Computed values

r2SCAN with spin–orbit coupling predicts that Ca2CuZn2P3 (P63/mmc) (remark: The undoped crystal's own electrons and holes change the coefficient by 10 μV/K or more up to 10¹⁹ per cm³ at 600 K and up to 10¹⁹ at 900 K, and the second set's often at heavier doping and lower temperature too. Those values hang on the gap, and on giving electrons and holes the same relaxation time. r2SCAN usually makes a gap too narrow. HSE06 gives these bands a gap of 0.88 eV) has a undoped conductivity over relaxation time (300 K) of 0.00093 ×10¹⁸ per Ω m s, a undoped conductivity over relaxation time (600 K) of 0.18 ×10¹⁸ per Ω m s and a undoped conductivity over relaxation time (900 K) of 1.3 ×10¹⁸ per Ω m s. HSE06 with spin–orbit coupling gives electrons in HgCu$_{2}$SiTeS$_{3}$ (Cm) a Seebeck coefficient at 600 K (doping 1e+18 per cm³) of -433 μV/K, a Seebeck coefficient at 600 K (doping 1e+19 per cm³) of -249 μV/K and a Seebeck coefficient at 600 K (doping 1e+20 per cm³) of -107 μV/K. r2SCAN predicts that WSrN$_{3}$ (P1) (remark: signs depend on the cell's orientation) has a second-harmonic coefficient (d13) of -44.2 pm/V, a second-harmonic coefficient (d33) of -43.7 pm/V, a second-harmonic coefficient (d31) of -42.5 pm/V, a second-harmonic coefficient (d14) of -24.2 pm/V, a second-harmonic coefficient (d32) of 23.8 pm/V and a second-harmonic coefficient (d12) of -15.3 pm/V. r2SCAN+rVV10 gives HgZnTe2 (Cm) (remark: without LO-TO splitting) a highest zone-center phonon frequency of 182 cm⁻¹.